Calculations on TiN(001) on N-ended Ta2N(11−21) (ε-Fe2N structure) with r2SCAN+rVV10 yield a W_sep of 1.80 J/m², a work of adhesion (capped at twice the metal surface energy) of 1.80 J/m², a Young's contact angle of 89.3 degrees and an interfacial separation of 1.76 Å.